First-principles data

| Compound | Symmetry | Method | Cs 5p orbital occupancy per atom | Occupied Cs 5p band center relative to the valence band maximum [eV] | V 3d orbital occupancy per atom | Occupied V 3d band center relative to the valence band maximum [eV] | I 5p orbital occupancy per atom | Occupied I 5p band center relative to the valence band maximum [eV] |
|---|---|---|---|---|---|---|---|---|
| Cs₂VI₂Br₄ | I4/mmm | r²SCAN+U+rVV10 | 6.0 | -7.17 | 3.4 | -2.62 | 5.4 | -1.21 |